First-principles data

Ti₃CO₂ (Fddd) by DFT (r2SCAN) => r2SCAN-calculated nitrogen adsorption energy ΔE_N -0.56 eV
Th3Si2 (P4/mbm), (310) surface by DFT (r2SCAN) => surface energy 1.42 J m-2
La5C2I9 (P-1) by DFT (r2SCAN) => heat of formation -1.51 eV/atom
monazite-type lanthanum vanadate by DFT (r2SCAN) => D_calc 5.04 g/cc, energy relative to competing phases 10 meV per atom, cohesive energy per atom 6.60 eV/atom
GaSiO₃ (I4₁/a), (110)-oriented surface by DFT (r2SCAN) => ionization potential (IP) 5.86 eV
zinc blende indium(III) phosphide, tin replacing phosphorus by r²SCAN+rVV10, against HSE06's band edges => donor level below the CBM 1.14 eV, acceptor ionization energy 0.68 eV, min(E_T − E_V, E_C − E_T) for the deepest defect level 0.68 eV, defect emission peak energy 0.50 eV, defect capture barrier E_b (classical) 0.27 eV
Mg₂TiIr₃ (P3̄m1), (101̄0)-oriented surface by DFT (r2SCAN) => surface energy 2.34 J m-2
ThMoSn₂ (Pnma), (101)-oriented surface by r²SCAN+rVV10 => surface energy 0.98 J m-2
AgVF₆ (C2/m) by DFT (r2SCAN) => calculated energy band gap 1.10 eV
Bi₂Ga₄S₉ (P2₁/m) by a calculation of effective masses (r²SCAN on HSE06+D3's structure, without spin-orbit coupling) => absolute CBM offset between spin channels 0.00 eV, CB to CB+1 separation ΔE at the CBM k-point 0.29 eV, smallest energy separation to the next band among states near the valence band maximum 0.02 eV, lowest hole effective mass in any crystal direction 1.15 m_0, m_h* along the heaviest direction 11.06 m_0, splitting between the spin-up and spin-down valence band maxima 0.00 eV
holmium oxyfluoride (R3̄m) by DFT (r2SCAN) => electronic dielectric permittivity ε_el (r2SCAN meta-GGA) 3.24
Cu₁₆Zn₈Sn₇NbS₃₂ (Cm) by r²SCANh => calculated energy band gap 1.00 eV
Cu₃AsSe₃S (Cm) by DFT (r2SCAN) => heat of formation -0.22 eV/atom
HfV3O9 (P21/c) by r²SCANh => heat of formation -2.83 eV/atom
In₅As₃S₃ (Cm) by r²SCAN+rVV10 => volume per atom 27.5 Å^3/atom
VFe₄ (Fmmm), (115)-oriented surface by DFT (r2SCAN) => surface energy 2.63 J m-2
LuTa₃O₉ (P2₁/m), silicon interstitial by the study of a defect (r²SCAN, against HSE06's band edges) => defect formation enthalpy at mid-gap E_F under the growth conditions most favourable to the defect -3.39 eV, interstitial formation energy at mid-gap (elemental reference) -4.24 eV
Pt₃Cu₂ (R3̄m), (0001)-oriented surface by DFT (r2SCAN) => surface energy 1.09 J m-2
CdZn₃S₄ (P4̄3m), hydrogen interstitial by the study of a defect (r²SCAN, against HSE06's band edges) => defect formation enthalpy at mid-gap E_F under the growth conditions most favourable to the defect 1.70 eV
TaNiSi (Pnma) by DFT (r2SCAN) => shear elastic modulus 108 GPa, Young's modulus 282 GPa
chalcopyrite copper gallium telluride (I4̄2d) by HSEsol => calculated minimum direct band gap 1.40 eV, calculated E_g (with SOC) 1.15 eV, D_calc 6.05 g/cc, energy relative to competing phases -71 meV per atom [measured: band gap = 1.24 eV (chalcopyrite, direct), band gap = 1.24 eV (chalcopyrite), density = 5.99 g/cm³ (chalcopyrite)]
W3Si4 (I4/mmm) by DFT (r2SCAN) => incompressibility 247 GPa
Ca₄Ta₂O₉ (P3̄c1) by hybrid DFT (HSE06) => magnetization M 0.00 μB/atom
BaAuAs (P63/mmc) by DFT (r2SCAN) => D_calc 8.22 g/cc, energy relative to competing phases -148 meV per atom, cohesive energy per atom 3.85 eV/atom, density of states at the Fermi level 0.04 per eV per atom